## α-cristobalite SiO2(101) with 4.9 NH2 per nm², etch step (*O)SiF3 + HF(g) + NH3(g) → *OH + NH3(g) + SiF4(g) (HF breaking the last Si-O back bond, with NH3 as the proton's relay; once the site has reacted with 2 HF), 1.63 nm² cell
r2SCAN+rVV10 results
remark: the surface is metastable, as it has a lower form
length of the new O-H bond in the product: 0.96 Å